Within rev-vdW-DF2, Br transfer from adsorbed SiBr2Cl to the Mo/Si-terminated tetragonal MoSi2(110) surface to give SiBrCl* and Br* is found to have a Si-Br separation at the saddle point for the dissociating bond of 3.06 Å, a magnitude of the TS imaginary frequency with the slab atoms held fixed of 42 1/cm, a net Bader charge on the adsorbate in the activated complex of -0.58 e and a ZPE(TS) − ZPE(reactant state) of 0.00 eV. the reaction SiHBr3* → SiHBr2* + Br* on Si-terminated ZrSi2(021) (axes c < a < b) was studied in rev-vdW-DF2 (remark: the saddle is mainly another motion than the bond's breaking), where its Si-Br separation at the saddle point for the dissociating bond equals 2.29 Å, its magnitude of the TS imaginary frequency with the slab atoms held fixed equals 61 1/cm, its net Bader charge on the adsorbate in the activated complex equals -0.19 e and its ZPE(TS) − ZPE(reactant state) equals -0.02 eV.